DFT results

- bare Mo(110), surface Mo atom (bonded to 10 Mo, and to 2 C of the adsorbate; 0.1 Å above the adsorbate-free surface's top heavy atom) beside intact adsorbed RuCp2, coverage 0.89 per nm²: r2SCAN on r2SCAN+rVV10 geometries (remark: partly dissociated, with a bond stretched by over 18%) ground-state q_Bader(Mo) 0.24 e, Mo Bader charge (core-hole state, incl. hole charge) -0.20 e